Calculated properties

Crystal & Case & Method & Remark & Result \\
\hline
Si–N bond cleavage by HF at SiF2-NH in the SiF2NH(SiH2NH)3 ring (silicon nitride cluster model) in aqueous solution & plus 3 explicit H2O, etchant conc. 1 M, proceeding associatively & r2SCAN-D4/SMD//B3LYP-D4 & this method missed its lab check & reactant-complex free energy at 25 °C, referenced to the free reactants 22.4 kJ/mol; first transition-state free energy with respect to infinitely separated reactants (silicon–fluorine bond formation and hydrogen transfer, 25 °C) 30.6 kJ/mol; G(first intermediate, adduct) − G(separated reactants) at 25 °C -5.1 kJ/mol; ΔG(separated reactants → TS2) at 25 °C (H transfer) 0.4 kJ/mol; ΔG of the second intermediate vs. separated reactants (adduct, 25 °C) -13.7 kJ/mol; free-energy change at 25 °C on going from the isolated reactants to the third transition state (formation of the Si-O bond) 14.3 kJ/mol \\
NH3-assisted hydrolysis of the B-O bond in BF2-OSi(OH)3 (a borosilicate glass cluster model) in aqueous solution & plus 3 explicit H2O, etchant conc. 1 M, proceeding associatively & ωB97M-V/SMD//B3LYP-D4 & this method missed its lab check & reactant-complex free energy at 25 °C, referenced to the free reactants 8.5 kJ/mol; G(first intermediate, adduct) − G(separated reactants) at 25 °C -76.3 kJ/mol; ΔG(separated reactants → TS2) at 25 °C (H transfer) -9.9 kJ/mol; ΔG of the second intermediate vs. separated reactants (adduct, 25 °C) -11.6 kJ/mol; ΔG(separated reactants → product complex) at 25 °C -69.2 kJ/mol \\
Si etch reaction in which HF2⁻(aq) accompanied by NH4⁺(aq) cleaves the Si-Si bond of the model cluster Si(SiH3)2F-SiH3 & 3 additional explicit water molecules, 1 M preassociated etchant, associative pathway & PBE0-D3(BJ)/SMD//B3LYP-D4 & this method missed its lab check & reactant-complex free energy at 25 °C, referenced to the free reactants 19.4 kJ/mol; G_rel of the intermediate (adduct, 25 °C, separated reactants as reference) 24.8 kJ/mol; G_rel of TS2 (Si–Si scission + 2 H transfers, 25 °C, zero at isolated reactants) 94.1 kJ/mol; ΔG(separated reactants → product complex) at 25 °C -63.8 kJ/mol \\
Al-N bond breaking by HBr(aq) in AlN modeled as an Al(OH)2(H2O)-NHAl(OH)2(H2O) cluster & route starting with metal binding of the new group, in 1 M pre-associated etchant with 3 extra explicit solvent waters & ωB97M-V/C-PCM//B3LYP-D4 & this method missed its lab check; includes the metal's uptake of water; the metal may hold too few waters; forms with a further bridge, which can be much lower, were left out & reactant-complex free energy at 25 °C, referenced to the free reactants -65.7 kJ/mol; G_rel of the 1st TS (forming Al–Br bond, 25 °C, zero at separated reactants) -28.1 kJ/mol; G_rel of the intermediate after coordination of a new non-water ligand to the metal and before bond cleavage (25 °C, reference: separated reactants) -41.5 kJ/mol; Gibbs free energy of TS2 (Al–N bond cleavage) relative to the separated reactants at 25 °C 15.5 kJ/mol; ΔG(separated reactants → product complex) at 25 °C -73.8 kJ/mol \\
the aqueous cleavage of the Ga-Sb bond of GaCl2(H2O)-SbH2 (a cluster model of GaSb) by H3PO4 & 3 further explicit waters, etchant at 1 mol/L, a path on which the metal first binds the new group & ωB97M-V/C-PCM//B3LYP-D4 & this method missed its lab check; includes the metal's uptake of water; the metal may hold too few waters & reactant-complex free energy at 25 °C, referenced to the free reactants 7.8 kJ/mol; Gibbs energy of the first transition state relative to the separated reactants (Ga-O forms, Ga-O breaks and 2 H transfers, 25 °C) 35.6 kJ/mol; Gibbs free energy at 25 °C of intermediate Int1 (after the metal binds a new ligand other than water, before bond cleavage) referenced to the infinitely separated reactants -19.3 kJ/mol; free energy of the second transition state (2 hydrogen transfers) with respect to the isolated reactants at 25 °C 84.6 kJ/mol; Gibbs energy of the 2nd intermediate with respect to the infinitely separated reactants at 25 °C (bond retained, new group other than water coordinated to the metal) 46.7 kJ/mol; Gibbs energy of the third transition state relative to the separated reactants (Ga-O forms and Ga-Sb breaks, 25 °C) 54.3 kJ/mol \\
the aqueous cleavage of the Si-Si bond of SiH2(SiH3)-SiH3 (a cluster model of silicon) by HF2⁻ & 1 further explicit water, etchant at 1 mol/L, associative path & LC-ωPBE-D3(BJ)/SMD//B3LYP-D4 & this method missed its lab check; with so few waters the separated reactants lie too high, so the etchant seems too reactive & reactant-complex free energy at 25 °C, referenced to the free reactants 35.1 kJ/mol; G_rel of the 1st TS (forming Si–F bond, 25 °C, zero at separated reactants) 74.0 kJ/mol; G_rel of the intermediate (adduct, 25 °C, separated reactants as reference) 71.3 kJ/mol; G_rel of TS2 (Si–Si scission + 2 H transfers, 25 °C, zero at isolated reactants) 125.0 kJ/mol; ΔG(separated reactants → product complex) at 25 °C -48.9 kJ/mol \\
breaking of the silicon–silicon bond in SiH2F-SiH3 (a molecular model of silicon) by the F⁻ anion with the NH4⁺ cation in water & 3 additional explicit water molecules, 1 M preassociated etchant, associative pathway & DLPNO-CCSD(T)/CBS//B3LYP-D4 plus ωB97M-V/SMD solvation & this method missed its lab check & reactant-complex free energy at 25 °C, referenced to the free reactants 30.0 kJ/mol; G(first intermediate, adduct) − G(separated reactants) at 25 °C 8.3 kJ/mol; Gibbs energy of the second transition state relative to the separated reactants (Si-O forms and Si-Si breaks, 25 °C) 71.4 kJ/mol; G(INT2) − G(separated reactants) at 25 °C (bond broken, new group on the center) 58.8 kJ/mol; G_rel of the 3rd TS (2 H transfers, T = 25 °C, separated reactants as reference) 68.3 kJ/mol; ΔG(separated reactants → product complex) at 25 °C -99.7 kJ/mol \\
reaction of H3O⁺(aq) with the SiO2 model cluster Si(OH)3-OSi(OH)2F that hydrolyzes the Si–O bond & plus 3 explicit H2O, etchant conc. 1 M, proceeding associatively & LC-ωPBE-D3(BJ)/SMD//B3LYP-D4 & this method missed its lab check; probably too high, as the hydronium must stay beside the bond & reactant-complex free energy at 25 °C, referenced to the free reactants 38.4 kJ/mol; first transition-state free energy with respect to infinitely separated reactants (silicon–oxygen bond formation and hydrogen transfer, 25 °C) 69.0 kJ/mol; G(first intermediate, adduct) − G(separated reactants) at 25 °C 61.0 kJ/mol; free energy of the second transition state (2 hydrogen transfers) with respect to the isolated reactants at 25 °C 87.1 kJ/mol; ΔG of the second intermediate vs. separated reactants (adduct, 25 °C) 86.9 kJ/mol; ΔG(separated reactants → product complex) at 25 °C 55.2 kJ/mol \\
aqueous-phase reaction in which HO2⁻ oxidizes the Ge-Ge bond of the germanium model cluster GeH2(GeH3)-GeH3 & etchant 1 mol/L, concerted oxidation, no added explicit water molecules & ωB97M-V/C-PCM//B3LYP-D4 & this method missed its lab check; with so few waters the separated reactants lie too high, so the etchant seems too reactive & reactant-complex free energy at 25 °C, referenced to the free reactants 29.0 kJ/mol; ΔGTS relative to separated reactants, 2 Ge-O bond formations, Ge-Ge scission and O-O scission, 25 °C 55.2 kJ/mol; ΔG(separated reactants → product complex) at 25 °C -336.7 kJ/mol \\
NH2O⁻-induced Ge–Ge cleavage of Ge(GeH3)3-GeH3 in water (cluster model for Ge) & 3 additional explicit water molecules, 1 M etchant, direct pathway without adduct formation & PBE0-D3(BJ)/SMD//B3LYP-D4 & this method missed its lab check & reactant-complex free energy at 25 °C, referenced to the free reactants 25.9 kJ/mol; relative free energy of the post-cleavage intermediate carrying a new group on its center (25 °C, sum of isolated reactants set to zero) 95.2 kJ/mol; ΔG(separated reactants → TS2) at 25 °C (H transfer) 134.3 kJ/mol; ΔG(separated reactants → product complex) at 25 °C 75.4 kJ/mol \\
aqueous H2O2 + HF oxidation of the Si–H bond of SiH–H on the edge of a Si₁₀ cage (H-capped cluster model of Si(100)) & 3 extra explicit H2O, preassociated etchant at 1 mol/L, concerted oxidation & LC-ωPBE-D3(BJ)/SMD//B3LYP-D4 & this method missed its lab check & reactant-complex free energy at 25 °C, referenced to the free reactants 24.0 kJ/mol; relative Gibbs free energy of the TS (separated reactants = 0, 25 °C, forms Si-O and H-O, breaks Si-H and O-O, transfers 4 H) 157.1 kJ/mol; ΔG(separated reactants → product complex) at 25 °C -396.4 kJ/mol \\
Si–Si bond oxidation by H2O2 in the presence of HCl in water (SiHF2-SiH3 cluster model of Si) & 3 more explicit waters, c(etchant) = 1 mol/L, etchant preassembled, oxidation in multiple steps & ωB97M-V/C-PCM//B3LYP-D4 & this method missed its lab check & reactant-complex free energy at 25 °C, referenced to the free reactants 26.1 kJ/mol; G_rel of the intermediate (adduct, 25 °C, separated reactants as reference) 55.5 kJ/mol; Gibbs energy of the second transition state relative to the separated reactants (2 Si-O bonds form, Si-Si breaks, O-O breaks and H transfer, 25 °C) 88.4 kJ/mol; ΔG(separated reactants → product complex) at 25 °C -540.7 kJ/mol \\
the aqueous cleavage of the Ge-Ge bond of Ge(GeH3)2(OH)-GeH3 (a cluster model of germanium) by NH2O⁻ & 3 further explicit waters, etchant at 1 mol/L, associative path & ωB97M-V/SMD//B3LYP-D4 & this method missed its lab check & reactant-complex free energy at 25 °C, referenced to the free reactants 3.6 kJ/mol; first transition-state free energy with respect to infinitely separated reactants (germanium–oxygen bond formation and hydrogen transfer, 25 °C) 21.5 kJ/mol; G(first intermediate, adduct) − G(separated reactants) at 25 °C 11.7 kJ/mol; G(INT2) − G(separated reactants) at 25 °C (bond broken, new group on the center) 46.9 kJ/mol; ΔG‡ for H transfer via TS3 measured from the separated reactants at 25 °C 78.9 kJ/mol; ΔG(separated reactants → product complex) at 25 °C 7.7 kJ/mol \\
H2O2-induced Ge-O bond rupture in Ge(OH)F2-OSiH3 in water, without breaking the O-O bond of H2O2, a cluster model of SiGe's oxide & plus 3 explicit H2O, etchant conc. 1 M, proceeding associatively & r2SCAN-D4/SMD//B3LYP-D4 & this method missed its lab check & reactant-complex free energy at 25 °C, referenced to the free reactants 15.7 kJ/mol; G(first intermediate, adduct) − G(separated reactants) at 25 °C -1.7 kJ/mol; ΔG of the second intermediate vs. separated reactants (adduct, 25 °C) -6.5 kJ/mol; free-energy change at 25 °C on going from the isolated reactants to the third transition state (formation of the Ge-O bond) 12.7 kJ/mol; relative free energy ΔG of the adduct INT3 at 25 °C with the separated reactants as reference -4.7 kJ/mol; free energy of the H-transfer transition state TS4 relative to the isolated reactants at 25 °C 4.2 kJ/mol \\
acetic acid attack in water that cleaves the Ga–N bond of a Ga(OH)2(H2O)-NHGa(OH)2(H2O) cluster used to model GaN & 3 additional explicit water molecules, 1 M etchant, pathway in which the metal first binds the incoming group & ωB97M-V/SMD//B3LYP-D4 & this method missed its lab check; includes the metal's uptake of water; the metal may hold too few waters; forms with a further bridge, which can be much lower, were left out & reactant-complex free energy at 25 °C, referenced to the free reactants -9.2 kJ/mol; G_rel of the intermediate after coordination of a new non-water ligand to the metal and before bond cleavage (25 °C, reference: separated reactants) -20.7 kJ/mol; ΔG(separated reactants → product complex) at 25 °C -35.2 kJ/mol \\
the aqueous cleavage of the Hf-O bond of HfF3-OHf(OH)3 (a cluster model of HfO2) by F⁻ & 3 further explicit waters, etchant at 1 mol/L, a path on which the metal first binds the new group & LC-ωPBE-D3(BJ)/SMD//B3LYP-D4 & this method missed its lab check; includes the metal's uptake of water; the metal may hold too few waters; forms with a further bridge, which can be much lower, were left out & reactant-complex free energy at 25 °C, referenced to the free reactants -88.8 kJ/mol; G_rel of the 1st TS (forming Hf–F bond, 25 °C, zero at separated reactants) -68.8 kJ/mol; G_rel of the intermediate after coordination of a new non-water ligand to the metal and before bond cleavage (25 °C, reference: separated reactants) -157.9 kJ/mol; Gibbs free energy of TS2 (Hf–O bond cleavage) relative to the separated reactants at 25 °C -85.2 kJ/mol; ΔG(separated reactants → product complex) at 25 °C -114.4 kJ/mol \\
Si etch reaction in which HF2⁻(aq) accompanied by NH4⁺(aq) cleaves the Si-Si bond of the model cluster SiH2F-SiH3 & 3 additional explicit water molecules, 1 M preassociated etchant, associative pathway & PBE0-D3(BJ)/SMD//B3LYP-D4 & this method missed its lab check & reactant-complex free energy at 25 °C, referenced to the free reactants 20.9 kJ/mol; Gibbs activation energy ΔG‡ of TS1 measured from the separate reactants (2 H transfers with formation of the Si-F bond, 25 °C) 30.5 kJ/mol; G(first intermediate, adduct) − G(separated reactants) at 25 °C 13.4 kJ/mol; ΔG‡ of TS2 (Si–Si scission, 25 °C) measured from the separated reactants 75.6 kJ/mol; G(INT2) − G(separated reactants) at 25 °C (bond broken, new group on the center) 74.2 kJ/mol; Gibbs free energy of the third transition state (Si–O bond formation with 3 H transfers) relative to the separated reactants at 25 °C 73.1 kJ/mol \\
the aqueous cleavage of the Si-N bond of Si(NH2)3-NHSiH3 (a cluster model of silicon nitride) by H3PO4 with H3O⁺ & 3 further explicit waters, etchant at 1 mol/L, its parts already together, associative path & LC-ωPBE-D3(BJ)/SMD//B3LYP-D4 & this method missed its lab check & reactant-complex free energy at 25 °C, referenced to the free reactants -45.8 kJ/mol; G_rel of the 1st TS (forming Si–O bond, 25 °C, zero at separated reactants) -30.0 kJ/mol; free-energy change at 25 °C on going from the isolated reactants to the third transition state (formation of the Si-O bond) -81.7 kJ/mol \\
titanium silicate model compound Si(OH)3-OTi(OH)3 undergoing Si–O cleavage by H3PO4 in aqueous medium & plus 3 explicit H2O, etchant conc. 1 M, proceeding associatively & r2SCAN-D4/SMD//B3LYP-D4 & this method missed its lab check; includes the metal's uptake of water; the metal may hold too few waters; forms with a further bridge, which can be much lower, were left out & reactant-complex free energy at 25 °C, referenced to the free reactants -26.9 kJ/mol; G_rel of the 1st TS (forming Si–O bond, 25 °C, zero at separated reactants) 18.4 kJ/mol; G_rel of the intermediate (adduct, 25 °C, separated reactants as reference) 12.7 kJ/mol; Gibbs free energy of TS2 (Si–O bond cleavage) relative to the separated reactants at 25 °C 37.9 kJ/mol; ΔG(separated reactants → product complex) at 25 °C -0.5 kJ/mol \\
Mo-O bond breaking by H3PO4(aq) in MoO3 modeled as a MoO2(OH)-OMoO2OH cluster & 2 additional explicit water molecules, 1 M etchant, pathway in which the metal first binds the incoming group & r2SCAN-D4/SMD//B3LYP-D4 & this method missed its lab check; includes the metal's uptake of water; the metal may hold too few waters; forms with a further bridge, which can be much lower, were left out & reactant-complex free energy at 25 °C, referenced to the free reactants -7.1 kJ/mol; first transition-state free energy with respect to infinitely separated reactants (molybdenum–oxygen bond formation and hydrogen transfer, 25 °C) 14.2 kJ/mol; Gibbs free energy at 25 °C of intermediate Int1 (after the metal binds a new ligand other than water, before bond cleavage) referenced to the infinitely separated reactants -24.2 kJ/mol; ΔG(separated reactants → TS2) at 25 °C (H transfer) 0.6 kJ/mol; Gibbs energy of the 2nd intermediate with respect to the infinitely separated reactants at 25 °C (bond retained, new group other than water coordinated to the metal) 1.2 kJ/mol; free energy of the third transition state (Mo-O bond breaking) with respect to the isolated reactants at 25 °C 6.1 kJ/mol \\
the aqueous cleavage of the In-O bond of In(OH)2(H2O)-OSn(OH)3 (a cluster model of an oxide of In, Ga, Zn or Sn, such as IGZO or ITO) by H3PO4 & 3 further explicit waters, etchant at 1 mol/L, a path on which the metal first binds the new group & PBE0-D3(BJ)/SMD//B3LYP-D4 & this method missed its lab check; includes the metal's uptake of water; the metal may hold too few waters; forms with a further bridge, which can be much lower, were left out & reactant-complex free energy at 25 °C, referenced to the free reactants -101.8 kJ/mol; G_rel of the 1st TS (forming In–O bond, 25 °C, zero at separated reactants) -94.1 kJ/mol; ΔG(separated reactants → product complex) at 25 °C -99.4 kJ/mol \\
Si-Si oxidation in the Si(OH)3-SiH2OH silicon cluster model by H2O2(aq) & with 3 extra water molecules treated explicitly, 1 mol L⁻¹ etchant, oxidation via a multistep mechanism & DLPNO-CCSD(T)/CBS//B3LYP-D4 plus ωB97M-V/SMD solvation & this method missed its lab check & reactant-complex free energy at 25 °C, referenced to the free reactants 18.7 kJ/mol; Gibbs activation energy ΔG‡ of TS1 measured from the separate reactants (2 H transfers with formation of the Si-O bond, 25 °C) 87.0 kJ/mol; G(first intermediate, adduct) − G(separated reactants) at 25 °C 77.9 kJ/mol; ΔG of the second intermediate vs. separated reactants (adduct, 25 °C) 57.1 kJ/mol; Gibbs energy of the third transition state relative to the separated reactants (Si-O forms, Si-Si breaks, O-O breaks and 2 H transfers, 25 °C) 90.0 kJ/mol; ΔG(separated reactants → product complex) at 25 °C -580.8 kJ/mol \\
Ga–O bond cleavage in Ga(OH)2(H2O)-OGa(OH)2(H2O) (a cluster model of Ga2O3) by HF2⁻ in aqueous solution & 3 additional explicit water molecules, 1 M etchant, pathway in which the metal first binds the incoming group & ωB97M-V/SMD//B3LYP-D4 & this method missed its lab check; includes the metal's uptake of water; the metal may hold too few waters; forms with a further bridge, which can be much lower, were left out & reactant-complex free energy at 25 °C, referenced to the free reactants -3.9 kJ/mol; G_rel of the 1st TS (forming Ga–F bond, 25 °C, zero at separated reactants) 4.5 kJ/mol; Gibbs free energy at 25 °C of intermediate Int1 (after the metal binds a new ligand other than water, before bond cleavage) referenced to the infinitely separated reactants -21.1 kJ/mol \\
aqueous cleavage of the Si-P bond of SiF3-PH2 (a cluster model of phosphorus-doped silicon) by HF & plus 3 explicit H2O, etchant conc. 1 M, proceeding associatively & r2SCAN-D4/SMD//B3LYP-D4 & this method missed its lab check & reactant-complex free energy at 25 °C, referenced to the free reactants 33.3 kJ/mol; Gibbs activation energy ΔG‡ of TS1 measured from the separate reactants (2 H transfers with formation of the Si-F bond, 25 °C) 29.0 kJ/mol; G(first intermediate, adduct) − G(separated reactants) at 25 °C 1.1 kJ/mol; free energy of the second transition state (2 hydrogen transfers) with respect to the isolated reactants at 25 °C 20.0 kJ/mol; ΔG of the second intermediate vs. separated reactants (adduct, 25 °C) -22.5 kJ/mol; free-energy change at 25 °C on going from the isolated reactants to the third transition state (formation of the Si-O bond) -13.5 kJ/mol \\
Si–N bond cleavage by HF at SiF2-NH in the SiF2NH(SiH2NH) ring (silicon nitride cluster model) in aqueous solution & plus 3 explicit H2O, etchant conc. 1 M, proceeding associatively & ωB97M-V/SMD//B3LYP-D4 & this method missed its lab check & reactant-complex free energy at 25 °C, referenced to the free reactants 31.2 kJ/mol; first transition-state free energy with respect to infinitely separated reactants (silicon–fluorine bond formation and hydrogen transfer, 25 °C) 32.4 kJ/mol; G(first intermediate, adduct) − G(separated reactants) at 25 °C 18.6 kJ/mol; ΔG of the second intermediate vs. separated reactants (adduct, 25 °C) -75.2 kJ/mol; ΔG(separated reactants → product complex) at 25 °C -138.4 kJ/mol \\
hydrolysis of the In–As bond in the InAs cluster model In(OH)2(H2O)-AsH2 by H2O in aqueous solution & no additional explicit waters, 1 M etchant, hydrolysis path & DLPNO-CCSD(T)/CBS//B3LYP-D4 plus ωB97M-V/SMD solvation & this method missed its lab check; includes the metal's uptake of water; the metal may hold too few waters & reactant-complex free energy at 25 °C, referenced to the free reactants 7.9 kJ/mol; relative Gibbs energy of transition state 1 with respect to the separated reactants, 2 H transfers, at 25 °C 124.9 kJ/mol; relative Gibbs free energy of the intermediate at 25 °C (bond not yet cleaved, nothing new on the metal centre apart from water, separated reactants = 0) 53.2 kJ/mol; ΔG(separated reactants → product complex) at 25 °C 66.1 kJ/mol \\
the aqueous cleavage of the Hf-O bond of Hf(OSiH3)2(OH)-OSiH3 (a cluster model of a silicate of Hf) by acid hydrolysis with H3O⁺ & 3 further explicit waters, etchant at 1 mol/L, hydrolysis & LC-ωPBE-D3(BJ)/SMD//B3LYP-D4 & this method missed its lab check; includes the metal's uptake of water; the metal may hold too few waters; forms with a further bridge, which can be much lower, were left out & reactant-complex free energy at 25 °C, referenced to the free reactants -61.5 kJ/mol; ΔG(separated reactants → TS) at 25 °C for Hf–O rupture -3.7 kJ/mol; ΔG(separated reactants → product complex) at 25 °C -26.2 kJ/mol \\
Si–O bond cleavage in Si(OSiH3)(OH)2-OSiH3 (a cluster model of SiO2) by OH⁻ in aqueous solution & cluster-continuum, 1 added explicit waters, etchant at 1 M, addition–elimination via an adduct & DLPNO-CCSD(T)/CBS//B3LYP-D4 plus ωB97M-V/SMD solvation & this method missed its lab check; with so few waters the separated reactants lie too high, so the etchant seems too reactive & reactant-complex free energy at 25 °C, referenced to the free reactants -30.9 kJ/mol; first transition-state free energy with respect to infinitely separated reactants (silicon–oxygen bond formation and hydrogen transfer, 25 °C) 25.6 kJ/mol; G_rel of the intermediate (adduct, 25 °C, separated reactants as reference) -28.1 kJ/mol; Gibbs free energy of TS2 (Si–O bond cleavage) relative to the separated reactants at 25 °C 1.5 kJ/mol; ΔG(separated reactants → product complex) at 25 °C -28.5 kJ/mol \\
rupture of the Si–N bond of Si(NH2)(OH)2-NHSiH3 (a molecular model of silicon nitride) by the HF2⁻ anion together with the NH4⁺ cation in water & 3 additional explicit water molecules, 1 M preassociated etchant, associative pathway & r2SCAN-D4/SMD//B3LYP-D4 & this method missed its lab check & reactant-complex free energy at 25 °C, referenced to the free reactants -14.7 kJ/mol; G_rel of the 1st TS (forming Si–F bond, 25 °C, zero at separated reactants) 14.7 kJ/mol; G(first intermediate, adduct) − G(separated reactants) at 25 °C -38.1 kJ/mol; ΔG(separated reactants → TS2) at 25 °C (H transfer) 0.3 kJ/mol; ΔG of the second intermediate vs. separated reactants (adduct, 25 °C) -15.8 kJ/mol; ΔG‡ for H transfer via TS3 measured from the separated reactants at 25 °C -8.2 kJ/mol \\
HF attack on the Ge–Cl bond of Ge(OH)3-Cl in aqueous solution, with H3O⁺ present & 3 additional explicit water molecules, 1 M preassociated etchant, associative pathway & ωB97M-V/SMD//B3LYP-D4 & this method missed its lab check & reactant-complex free energy at 25 °C, referenced to the free reactants 24.1 kJ/mol \\
aqueous-phase Si-N cleavage by HF + H3PO4 in Si(NH2)(OH)2-NH2 (SiN cluster model) & 3 additional explicit water molecules, 1 M preassociated etchant, associative pathway & ωB97M-V/C-PCM//B3LYP-D4 & this method missed its lab check & reactant-complex free energy at 25 °C, referenced to the free reactants 0.3 kJ/mol; G_rel of the 1st TS (forming Si–O bond, 25 °C, zero at separated reactants) 5.6 kJ/mol; G(first intermediate, adduct) − G(separated reactants) at 25 °C -72.8 kJ/mol; Gibbs free energy of TS2 (Si–F bond formation and 2 H transfers) relative to the separated reactants at 25 °C -18.9 kJ/mol; ΔG of the second intermediate vs. separated reactants (adduct, 25 °C) -103.8 kJ/mol; free energy of the third transition state (Si-O bond breaking) with respect to the isolated reactants at 25 °C -37.4 kJ/mol \\
Ge–Si bond cleavage in GeH3-SiH3 (a cluster model of SiGe) by NH2O⁻ in aqueous solution & 3 additional explicit water molecules, 1 M etchant, direct pathway without adduct formation & LC-ωPBE-D3(BJ)/SMD//B3LYP-D4 & this method missed its lab check & reactant-complex free energy at 25 °C, referenced to the free reactants 28.4 kJ/mol; relative free energy of the post-cleavage intermediate carrying a new group on its center (25 °C, sum of isolated reactants set to zero) 116.6 kJ/mol; ΔG(separated reactants → TS2) at 25 °C (H transfer) 129.7 kJ/mol; ΔG(separated reactants → product complex) at 25 °C 30.2 kJ/mol \\